{"formula": "OH adsorbed on an amorphous HfO2 surface carrying 6.7 F per nm²", "case": "non-dissociative adsorption, θ = 0.84 nm⁻²", "xc": "r2SCAN+rVV10", "remark": "one small patch, and a learned potential made the glass; the surface is metastable, as it has a lower form; a bond of the surface opens", "E_def(surface) [eV]": 3.48, "adsorbate preparation energy [eV]": 0.00, "interaction energy of the deformed adsorbate and surface [eV]": -5.30, "non-local van der Waals contribution to the adsorption energy [eV]": -0.09, "change in vibrational zero-point energy (ZPE) due to adsorption [eV]": 0.14, "highest adsorbate harmonic frequency [cm-1]": 3830}
{"formula": "SnCl4 on the bare TiN(100) surface", "case": "non-dissociative adsorption, θ = 0.86 nm⁻²", "xc": "r2SCAN+rVV10", "E_def(surface) [eV]": 0.75, "adsorbate preparation energy [eV]": 4.45, "interaction energy of the deformed adsorbate and surface [eV]": -10.49, "non-local van der Waals contribution to the adsorption energy [eV]": -0.63, "change in vibrational zero-point energy (ZPE) due to adsorption [eV]": 0.01, "highest adsorbate harmonic frequency [cm-1]": 313}
{"formula": "SiH3(NEt2) adsorbed on hydroxylated monoclinic ZrO2(-111), with 4.5 bridging OH per nm²", "case": "non-dissociative adsorption, θ = 0.75 nm⁻²", "xc": "r2SCAN+rVV10", "remark": "a bond of the surface opens", "E_def(surface) [eV]": 2.08, "adsorbate preparation energy [eV]": 3.38, "interaction energy of the deformed adsorbate and surface [eV]": -7.37, "non-local van der Waals contribution to the adsorption energy [eV]": -0.62}
{"formula": "CF2 adsorbate on the (101) surface of α-cristobalite SiO2 bearing 2.4 Me3SiO– and 2.4 OH groups per nm²", "case": "non-dissociative adsorption, θ = 0.61 nm⁻²", "xc": "r2SCAN+rVV10", "remark": "one of several forms of this termination; at best metastable, as a reacted form is lower in r2SCAN+rVV10", "E_def(surface) [eV]": 0.10, "adsorbate preparation energy [eV]": 0.01, "interaction energy of the deformed adsorbate and surface [eV]": -0.53, "non-local van der Waals contribution to the adsorption energy [eV]": -0.19, "change in vibrational zero-point energy (ZPE) due to adsorption [eV]": 0.04, "highest adsorbate harmonic frequency [cm-1]": 1253}
{"formula": "atomic O on Ru(0001)-(1×1)-H (H in fcc hollows)", "case": "surface concentration 0.99E14 cm-2", "xc": "r2SCAN+rVV10", "remark": "at best metastable, as a reacted form is lower in r2SCAN+rVV10; a bond of the surface opens", "E_def(surface) [eV]": 1.63, "interaction energy of the deformed adsorbate and surface [eV]": -5.49, "non-local van der Waals contribution to the adsorption energy [eV]": -0.12, "change in vibrational zero-point energy (ZPE) due to adsorption [eV]": 0.08, "highest adsorbate harmonic frequency [cm-1]": 527}
{"formula": "SiMe3Cl adsorbed on amorphous Al2O3 with 7.2 OH per nm²", "case": "non-dissociative adsorption, θ = 0.90 nm⁻²", "xc": "r2SCAN+rVV10", "remark": "one small patch, and a learned potential made the glass; the surface is metastable, as it has a lower form; at best metastable, as a reacted form is lower in r2SCAN+rVV10", "E_def(surface) [eV]": 0.09, "adsorbate preparation energy [eV]": 0.03, "interaction energy of the deformed adsorbate and surface [eV]": -0.83, "non-local van der Waals contribution to the adsorption energy [eV]": -0.41}
{"formula": "Cl adatom on freestanding monolayer WS2", "case": "surface concentration 0.72E14 cm-2", "xc": "r2SCAN+rVV10", "E_def(surface) [eV]": 0.02, "interaction energy of the deformed adsorbate and surface [eV]": -0.83, "non-local van der Waals contribution to the adsorption energy [eV]": -0.12, "change in vibrational zero-point energy (ZPE) due to adsorption [eV]": 0.01, "highest adsorbate harmonic frequency [cm-1]": 144}
{"formula": "AsH3/Ge(100)-(2×1)-H (one H bonded to each dimer atom)", "case": "non-dissociative adsorption, θ = 0.78 nm⁻²", "xc": "r2SCAN+rVV10", "E_def(surface) [eV]": 0.00, "adsorbate preparation energy [eV]": 0.00, "interaction energy of the deformed adsorbate and surface [eV]": -0.21, "non-local van der Waals contribution to the adsorption energy [eV]": -0.15, "change in vibrational zero-point energy (ZPE) due to adsorption [eV]": 0.03, "highest adsorbate harmonic frequency [cm-1]": 2188}
{"formula": "W(NtBu)2(NMe2)2 adsorbed on amorphous InGaZnO4 with 6.9 OH per nm²", "case": "non-dissociative adsorption, θ = 0.43 nm⁻²", "xc": "r2SCAN+rVV10", "remark": "partly dissociated, with a bond stretched by over 18%; one small patch, and a learned potential made the glass; the surface is metastable, as it has a lower form; a bond of the surface opens", "E_def(surface) [eV]": 1.96, "adsorbate preparation energy [eV]": 2.60, "interaction energy of the deformed adsorbate and surface [eV]": -6.76, "non-local van der Waals contribution to the adsorption energy [eV]": -0.93}
{"formula": "Co(0001) with adsorbed Mo(C6H6)2 and no other surface species or termination layer", "case": "non-dissociative adsorption, θ = 1.19 nm⁻²", "xc": "r2SCAN+rVV10", "remark": "partly dissociated, with a bond stretched by over 18%", "E_def(surface) [eV]": 0.32, "adsorbate preparation energy [eV]": 6.35, "interaction energy of the deformed adsorbate and surface [eV]": -8.29, "non-local van der Waals contribution to the adsorption energy [eV]": -1.28}
{"formula": "HF on GaN(0001) with 75% of top Ga sites capped by NH2 and 25% by NH3", "case": "non-dissociative adsorption, θ = 0.95 nm⁻²", "xc": "r2SCAN+rVV10", "remark": "the slab has an unscreened polarization field; at best metastable, as a reacted form is lower in r2SCAN+rVV10", "E_def(surface) [eV]": 0.37, "adsorbate preparation energy [eV]": 0.44, "interaction energy of the deformed adsorbate and surface [eV]": -1.34, "non-local van der Waals contribution to the adsorption energy [eV]": -0.07, "change in vibrational zero-point energy (ZPE) due to adsorption [eV]": 0.04, "highest adsorbate harmonic frequency [cm-1]": 1704}
{"formula": "H2O2 adsorbed on bare rutile TiO2(110)", "case": "coverage 0.87 per nm², intact", "xc": "r2SCAN+rVV10", "E_def(surface) [eV]": 0.26, "adsorbate preparation energy [eV]": 0.08, "interaction energy of the deformed adsorbate and surface [eV]": -1.58, "non-local van der Waals contribution to the adsorption energy [eV]": -0.22, "change in vibrational zero-point energy (ZPE) due to adsorption [eV]": 0.06, "highest adsorbate harmonic frequency [cm-1]": 3732}
{"formula": "aniline adsorbed on bare wurtzite ZnO(10-10)", "case": "non-dissociative adsorption, θ = 0.75 nm⁻²", "xc": "r2SCAN+rVV10", "E_def(surface) [eV]": 0.29, "adsorbate preparation energy [eV]": 0.06, "interaction energy of the deformed adsorbate and surface [eV]": -2.26, "non-local van der Waals contribution to the adsorption energy [eV]": -0.45}
{"formula": "Rh(111) with adsorbed NF3 and no other surface species or termination layer", "case": "non-dissociative adsorption, θ = 1.01 nm⁻²", "xc": "r2SCAN+rVV10", "remark": "at best metastable, as a reacted form is lower in r2SCAN+rVV10", "E_def(surface) [eV]": 0.14, "adsorbate preparation energy [eV]": 0.05, "interaction energy of the deformed adsorbate and surface [eV]": -0.80, "non-local van der Waals contribution to the adsorption energy [eV]": -0.27, "change in vibrational zero-point energy (ZPE) due to adsorption [eV]": -0.01, "highest adsorbate harmonic frequency [cm-1]": 750}
{"formula": "ZnEt2 adsorbed on fluorinated bixbyite In2O3(111), with 3.4 bridging F per nm²", "case": "non-dissociative adsorption, θ = 0.56 nm⁻²", "xc": "r2SCAN+rVV10", "remark": "at best metastable, as a reacted form is lower in r2SCAN+rVV10; a bond of the surface opens", "E_def(surface) [eV]": 0.51, "adsorbate preparation energy [eV]": 0.74, "interaction energy of the deformed adsorbate and surface [eV]": -2.59, "non-local van der Waals contribution to the adsorption energy [eV]": -0.56}
{"formula": "CF3 on unpassivated CoSi2(111), Si-Co-Si trilayer-terminated", "case": "non-dissociative adsorption, θ = 0.91 nm⁻²", "xc": "r2SCAN+rVV10", "remark": "at best metastable, as a reacted form is lower in r2SCAN+rVV10", "E_def(surface) [eV]": 0.12, "adsorbate preparation energy [eV]": 0.19, "interaction energy of the deformed adsorbate and surface [eV]": -2.51, "non-local van der Waals contribution to the adsorption energy [eV]": -0.21, "change in vibrational zero-point energy (ZPE) due to adsorption [eV]": 0.03, "highest adsorbate harmonic frequency [cm-1]": 1102}